Calculated properties

Q: What does HSE06 hybrid DFT give for a Zr–K defect pair (Zr_Si–K_i) in alpha-quartz silica [#154] (charge 0, spin 1/2, about C1 symmetry, nucleus: O with 1 Si at 1.58 Å, 1 Zr at 2.03 Å and 1 K at 2.65 Å, 2.03 Å from the atom with the most spin) (remark: this charge is never the stable one)?
A: The principal ¹⁷O hyperfine value (smallest in size) is 0.31 MHz, the principal ¹⁷O hyperfine value (middle in size) is -0.88 MHz, the principal ¹⁷O hyperfine value (largest in size) is -9.96 MHz and the core-polarization part of the isotropic ¹⁷O hyperfine coupling is 1.66 MHz.

Q: What does HSE06 hybrid DFT give for Ga on Hf's site next to a vacancy of O in HfZrO4 [Pc] (polar orthorhombic phase, Hf and Zr in alternate (001) planes, charge +2, spin 1/2, on the O site with 2 Hf and 1 Zr at a mean 2.11 Å, about C1 symmetry, nucleus: O with 1 Ga at 2.01 Å, 1 Zr at 2.32 Å and 1 Hf at 2.41 Å, with the most spin)?
A: The principal ¹⁷O hyperfine value (smallest in size) is 74.5 MHz, the principal ¹⁷O hyperfine value (middle in size) is 76.0 MHz, the principal ¹⁷O hyperfine value (largest in size) is -311 MHz and the core-polarization part of the isotropic ¹⁷O hyperfine coupling is 111 MHz.

Task: estimate the HSE06 hybrid DFT result for Mg on Al's site next to Mg on Al's site in θ-Al2O3 [C2/m] (charge +1, spin 3/2, on the Al site with 4 O at a mean 1.77 Å and the Al site with 6 O at a mean 1.93 Å, about C1 symmetry, nucleus: O with 2 Al at 1.82 to 1.92 Å and 1 Mg at 1.93 Å, 2.97 Å from the atom with the most spin).
Answer: principal ¹⁷O hyperfine value (smallest in size) 12.1 MHz, principal ¹⁷O hyperfine value (middle in size) 12.4 MHz, principal ¹⁷O hyperfine value (largest in size) -88.0 MHz and core-polarization part of the isotropic ¹⁷O hyperfine coupling 28.1 MHz

Task: estimate the HSE06 hybrid DFT result for a La–Nb defect pair (La_Zr–Nb_Zr) in baddeleyite (zirconia) (charge -1, spin 1/2, about C1 symmetry, nucleus: O with 1 Nb at 1.98 Å, 1 Zr at 2.01 Å and 1 La at 2.27 Å, 1.98 Å from the atom with the most spin).
Answer: principal ¹⁷O hyperfine value (smallest in size) -1.45 MHz, principal ¹⁷O hyperfine value (middle in size) 3.52 MHz, principal ¹⁷O hyperfine value (largest in size) 4.64 MHz and core-polarization part of the isotropic ¹⁷O hyperfine coupling -0.64 MHz